Simulation summary

compound, space group, case, functional, remark, result
CaAg3Al2 intermetallic, #65, -, PET-OMAD-S (machine-learned potential), -, bulk modulus B0 78 GPa
BiTeF, P3m1, "+1.6% uniaxial strain along [11-20], other dimensions held", rVV10, without LO-TO splitting, top zone-centre optical mode 163 cm-1
PtPdAgGa intermetallic, #35, -, r²SCAN, -, density of electronic states g(E) within roughly 0.4 eV on either side of the Fermi level 0.268 states/eV per atom
AlHf4PC2, #187, -, HSE, -, bulk modulus B0 161 GPa
HfMo intermetallic, #227, -, SCAN+rVV10, -, density of electronic states g(E) within roughly 0.2 eV on either side of the Fermi level 1.078 states/eV per atom; mean Fermi velocity ⟨vF⟩ 5.565 10⁵ m/s
strontium gold oxide (SrAuO2), #12, -, GGA-PBEsol, -, static relative permittivity 15.0
CdTlSbCl6, #149, -, GGA-PBEsol, -, wavenumber of the lowest-lying optical phonon at the Brillouin zone centre (negative if imaginary) 24.82 cm-1; average electronic part of the relative permittivity 3.870; mean long-wavelength refractive index 1.967; linear birefringence (e-ray index minus o-ray index) -0.087
GeSbSe3, #148, lattice fixed to that of SiSbSe3, HISS+SOC, -, theoretical energy band gap 0.48 eV
SrHgCu2As2, P-3m1, -, PET-OMat-S (machine-learned potential), -, V/N 20.5 A^3/atom
yttrium zirconium nitride (Y2ZrN3), #139, -, MACE-MPA-0 (machine-learned potential), without LO-TO splitting, top zone-centre optical mode 498 cm-1
cadmium yttrium tin nitride (Cd2YSnN), #123, -, LDA, -, density of electronic states g(E) within roughly 0.2 eV on either side of the Fermi level 0.259 states/eV per atom
CoPtBr6, R-3, -, PET-OMat-S (machine-learned potential), -, wavenumber of the lowest-lying optical phonon at the Brillouin zone centre (negative if imaginary) 48.95 cm-1
Hf5Pd intermetallic, #123, -, PBEsol+SOC, -, density of electronic states g(E) within roughly 0.2 eV on either side of the Fermi level 1.046 states/eV per atom
strontium platinum antimonide (SrPtSb2), #65, -, r²SCAN, -, V/N 27.4 A^3/atom
tungsten hafnium titanium oxide (WHfTiO6), #1, -, PET-OMat-S (machine-learned potential), -, V/N 20.7 A^3/atom
FeAsTe, P21/c, -1% uniaxial strain along [010], HSE, -, theoretical minimum direct band gap 1.666 eV; elastic strain energy 1.489 meV atom⁻¹; uniaxial stress (tension positive) -2.739 GPa